First-principles data

When the reaction O-InMe2* + H2O → O-InMe(OH)* + CH4 (co-reactant's ligand exchange; following O-H* + InMe3 → O-InMe2* + CH4; the grafted In is bonded to one O and one OH of the surface) on α-cristobalite SiO₂(101) surface with a single-silanol density of 4.9 nm⁻² (lateral cell area of 1.63 nm²) is calculated with transition-state theory on ωB97M-V//r²SCAN+rVV10 (remark: r2SCAN+rVV10 missed its lab check on barriers), the log10 of the rate of crossing the barrier in s⁻¹ (from the gas at 1 Torr, per free site, 100 °C) is -5.1, the log10 of the rate of crossing the barrier in s⁻¹ (from the gas at 1 Torr, per free site, 200 °C) is -3.6, the log10 of the rate of crossing the barrier in s⁻¹ (from the gas at 1 Torr, per free site, 300 °C) is -2.6, the log10 of the rate of crossing the barrier in s⁻¹ (from the gas at 1 Torr, per free site, 400 °C) is -1.8, the log10 of the rate constant of crossing the barrier in s⁻¹ (from the adsorbed state, 100 °C) is -2.5 and the log10 of the rate constant of crossing the barrier in s⁻¹ (from the adsorbed state, 200 °C) is 0.8.

We ran transition-state theory on rev-vdW-DF2//r²SCAN+rVV10 on the reaction Si-H* + BCl3 → Si-BCl2* + HCl (ligand exchange on a hydrogen-ended surface) on Si(100)-(2×1)-H with singly H-terminated dimer atoms (lateral cell area of 1.18 nm²) (remark: not checked against measurements) and found that its log10 of the rate of crossing the barrier in s⁻¹ (from the gas at 1 Torr, per free site, 100 °C) is -13.4, its log10 of the rate of crossing the barrier in s⁻¹ (from the gas at 1 Torr, per free site, 200 °C) is -10.1, its log10 of the rate of crossing the barrier in s⁻¹ (from the gas at 1 Torr, per free site, 300 °C) is -8.0, its log10 of the rate of crossing the barrier in s⁻¹ (from the gas at 1 Torr, per free site, 400 °C) is -6.4, its log10 of the rate constant of crossing the barrier in s⁻¹ (from the adsorbed state, 100 °C) is -5.7 and its log10 of the rate constant of crossing the barrier in s⁻¹ (from the adsorbed state, 200 °C) is -1.9.